DFT results

r²SCAN+rVV10 run on adsorbate-free rutile-type SnO₂(110), ligand transfer O* + TiF4 → O-TiF3* + F*, which hands F to a top Sn atom (originally bonded to 5 O), surface area of 1.29 nm² per cell (remark: sensitive to the slab's thickness; the saddle may be that of another motion) finished: r(F-Sn) at the TS, bond formed = 1.93 Å, r(Ti-O) at the TS, bond formed = 1.83 Å, interatomic Ti-F distance in the activated complex (bond cleaved by the reaction) = 3.60 Å, lower bound on the magnitude of the transition-state imaginary frequency = 24 cm^-1